DFT results

Within transition-state theory on HSE06-D3(BJ)//r2SCAN+rVV10, the reaction Hf(NMe2)4 → HfC8H24N4(H)* (in which the surface's O-H bond parts, with what it took from the surface in brackets; Hf(NMe2)4 = tetrakis(dimethylamido)hafnium) at a full inhibitor layer of (dimethylamino)dimethyl(3,3,3-trifluoropropyl)silane (bound by SiMe2(C2H4CF3)(NMe2) + H* → SiC5H10F3* + C2H7N; 1.7 per nm²) on amorphous HfO2 with 6.7×10¹⁴ OH/cm² (1.19 nm² periodic slab, gas held at 10 Pa) (remark: not checked against measurements; a product has no bond to the surface, and might desorb; one patch of a glass that a learned potential made; the product can fall back, so it assumes a further step that takes 1 s; with estimated vibrations) is found to have a lg(r_net / s⁻¹) per site, competing pathways excluded, T = 150 °C of -20.0, a lg(r_net / s⁻¹) per site, competing pathways excluded, T = 250 °C of -20.2 and a lg(r_net / s⁻¹) per site, competing pathways excluded, T = 350 °C of -20.3.

The reaction LaCp3 → C15H14La* + H* (by C-H scission, on the surface's metal atoms; LaCp3 = tris(cyclopentadienyl)lanthanum) at a full inhibitor layer of aniline (bound by aniline → C6H6N* + ½ H2; 4.5 per nm²) on pristine TiN(100) (1.78 nm² periodic slab, gas held at 10 Pa) was studied in transition-state theory on rev-vdW-DF2//r2SCAN+rVV10 (remark: not checked against measurements; assumes that the H is carried off; its electronic state is in doubt; other bonds change too; with estimated vibrations), where its lg(r_net / s⁻¹) per site, competing pathways excluded, T = 150 °C equals -28.8, its lg(r_net / s⁻¹) per site, competing pathways excluded, T = 250 °C equals -23.5 and its lg(r_net / s⁻¹) per site, competing pathways excluded, T = 350 °C equals -19.9.

Within transition-state theory on optB88-vdW//r2SCAN+rVV10, the reaction Ru(chd)(CO)3 → Ru(CO)3* + chd* (Ru(chd)(CO)3 = tricarbonyl(1,3-cyclohexadiene)ruthenium) at a full inhibitor layer of pyridine (bound by pyridine → C5H4N* + ½ H2; 4.7 per nm²), less one molecule per cell, on pristine Cu(111) (1.48 nm² periodic slab, gas held at 10 Pa) (remark: not checked against measurements; a by-product's leaving isn't counted; from a constrained structure, not a true saddle; the inhibitors move aside, over an unknown barrier; with estimated vibrations) is found to have a lg(r_net / s⁻¹) per site, competing pathways excluded, T = 150 °C of -25.0, a lg(r_net / s⁻¹) per site, competing pathways excluded, T = 250 °C of -20.3 and a lg(r_net / s⁻¹) per site, competing pathways excluded, T = 350 °C of -17.0.

Within transition-state theory on rev-vdW-DF2//r2SCAN+rVV10, the reaction SiH(NMe2)3 → SiH(NMe2)2* + NMe2* (SiH(NMe2)3 = tris(dimethylamino)silane) at a full inhibitor layer of butanethiol (bound by BuSH → C4H9S* + ½ H2; 6.1 per nm²), less one molecule per cell, on pristine W(110) (1.48 nm² periodic slab, gas held at 10 Pa) (remark: not checked against measurements; from a constrained structure, not a true saddle; the final products' energy is unknown; the inhibitors move aside, over an unknown barrier; the reference layer relaxed to a lower form; with estimated vibrations) is found to have a lg(r_net / s⁻¹) per site, competing pathways excluded, T = 150 °C of -55.8, a lg(r_net / s⁻¹) per site, competing pathways excluded, T = 250 °C of -45.9 and a lg(r_net / s⁻¹) per site, competing pathways excluded, T = 350 °C of -39.2.

The reaction O-H* + RuCpEt(CO)2 → O-RuEt(CO)2* + CpH (RuCpEt(CO)2 = dicarbonyl(cyclopentadienyl)(ethyl)ruthenium) at a full inhibitor layer of bis(dimethylamino)dimethylsilane (bound by SiMe2(NMe2)2 + H* → SiC4H12N* + C2H7N; 2.1 per nm²) on amorphous SiO2 with 4.1×10¹⁴ OH/cm² (1.45 nm² periodic slab, gas held at 10 Pa) was studied in transition-state theory on ωB97M-V//r2SCAN+rVV10 (remark: not checked against measurements; an unconfirmed saddle; one patch of a glass that a learned potential made; the separated products may be too high; the slab has a lower form; with estimated vibrations), where its lg(r_net / s⁻¹) per site, competing pathways excluded, T = 150 °C equals -21.0, its lg(r_net / s⁻¹) per site, competing pathways excluded, T = 250 °C equals -17.4 and its lg(r_net / s⁻¹) per site, competing pathways excluded, T = 350 °C equals -14.9.

The reaction Ru(EtCp)2 → C14H17Ru* + H* (by C-H scission; Ru(EtCp)2 = bis(ethylcyclopentadienyl)ruthenium) at a full inhibitor layer of (dimethylamino)trimethylsilane (bound by SiMe3(NMe2) → SiC5H14N* + ½ H2; 2.2 per nm²), less one molecule per cell, on pristine Ru(10-10) (0.92 nm² periodic slab, gas held at 10 Pa) was studied in transition-state theory on optB88-vdW//r2SCAN+rVV10 (remark: not checked against measurements; assumes that the H is carried off; crowded by its periodic images; its electronic state is in doubt; r2SCAN+rVV10's magnetism here may be an artefact; with estimated vibrations), where its lg(r_net / s⁻¹) per site, competing pathways excluded, T = 150 °C equals 4.2, its lg(r_net / s⁻¹) per site, competing pathways excluded, T = 250 °C equals 4.1 and its lg(r_net / s⁻¹) per site, competing pathways excluded, T = 350 °C equals 4.1.